Simulation summary

With EAM (force field), we obtain for ZrTaAg (P4/nmm) an average volume per atom of 19.5 Å³ per atom. With DFT-LDA, we obtain for Ba4Li3AgSb4 (Imm2) (remark: doubtful) an effective mass of electrons of 0.32 m0.